Calculated properties

crystal & symmetry & case & theory & remark & specific surface energy [J m-2] & observed \\
\hline
tetragonal Be$_{16}$CdTe$_{32}$Zn$_{15}$ & I$\bar{4}$m2 & (111) surface plane & r2SCAN & - & 0.35 & - \\
hexagonal Al$_{10}$CoRh$_3$ & P6$_3$/mmc & (10$\bar{1}$0) surface plane, no spin & r2SCAN & - & 1.66 & - \\
orthorhombic Cu$_5$SbY$_{12}$ & Immm & (011) surface plane & PBEsol & - & 1.12 & - \\
L12 ScAl3 & Pm-3m & (110) surface & LDA & - & 1.71 & - \\
orthorhombic NiP$_2$Ta & Pnma & (210) surface plane, no spin & r2SCAN & - & 1.64 & - \\
ilmenite NaO$_3$Sb & - & (0001) surface plane & r2SCAN+rVV10 & - & 0.47 & - \\
A15 GaMo$_3$ & - & (100) surface plane & r2SCAN & - & 2.79 & - \\
CdI2-type Te$_2$Zr & - & (0001) surface plane & r2SCAN+rVV10 & - & 0.18 & - \\
cubic Al$_2$CNb$_3$ & P4$_1$32 & (110) surface plane & r2SCAN & - & 2.38 & - \\
orthorhombic AlCo$_2$Tb$_2$ & Immm & (112) surface plane & r2SCAN & - & 1.31 & - \\
fcc Fe & Fm-3m & (111) surface & r2SCAN & - & 2.42 & Fe (γ, Fm-3m): mean surface energy = 2.15 J/m² (high temperature, printed temperature unit doubtful) \\
tetragonal GaNi$_2$Pt & P4/mmm & (110) surface plane & r2SCAN & - & 1.84 & - \\
MgPa2O6 & Immm & (100) surface & r2SCAN & - & 1.00 & - \\
cubic NiO$_3$Sr & Pm$\bar{3}$m & (211) surface plane & r2SCAN & - & 0.90 & - \\
Ca24Ti3SnO32 & Pm-3m & (110) surface & r2SCAN & - & 1.58 & - \\
tetragonal GaSb$_2$Ti$_5$ & I4/mcm & (001) surface plane & r2SCAN & - & 1.65 & - \\
OsSbS & P21/c & (11-1) surface & r2SCAN+rVV10 & - & 1.52 & - \\
monoclinic Ba$_3$Ge$_2$Se$_7$ & P2$_1$/c & (001) surface plane & r2SCAN+rVV10 & perhaps lowered by a distortion & 0.53 & - \\
spinel MgO$_4$Rh$_2$ & Fd$\bar{3}$m & (211) surface plane & r2SCAN & - & 2.02 & - \\
hexagonal Au$_2$Ga$_2$Sb & P6$_3$/mmc & (0001) surface plane & r2SCAN & - & 0.50 & - \\
CsCl-type AlY & - & (210) surface plane & r2SCAN & - & 1.34 & - \\
cubic Gd$_3$OTl & Pm$\bar{3}$m & (110) surface plane & r2SCAN+rVV10 & - & 1.31 & - \\
AcSiSe3 & P21/c & (100) surface & r2SCAN+rVV10 & - & 0.51 & - \\
tetragonal Ni$_3$Pt$_4$Zn & I4/mmm & (001) surface plane & r2SCAN & - & 2.09 & - \\
orthorhombic C$_3$Y$_3$Zn & Pmma & (101) surface plane & r2SCAN+D4 & - & 1.36 & - \\
monoclinic Ge$_4$Sc$_2$Zr$_3$ & P2$_1$/c & (001) surface plane & r2SCAN & - & 1.60 & - \\
orthorhombic CuGaNb & Amm2 & (010) surface plane & r2SCAN & - & 1.93 & - \\
orthorhombic CoGeZr & Pnma & (101) surface plane & r2SCAN & - & 1.72 & - \\
tetragonal Mg$_2$N$_4$SiSn & I$\bar{4}$2m & (102) surface plane & r2SCAN & - & 1.91 & - \\
orthorhombic Al$_3$NiRu$_2$ & Cmmm & (010) surface plane, no spin & r2SCAN & - & 2.41 & - \\
cubic Au$_3$Sb$_4$Sm$_3$ & I$\bar{4}$3d & (110) surface plane & r2SCAN+rVV10 & may be polar & 1.23 & - \\
orthorhombic LaMnSi$_2$ & Cmcm & (061) surface plane & r2SCAN & - & 1.03 & - \\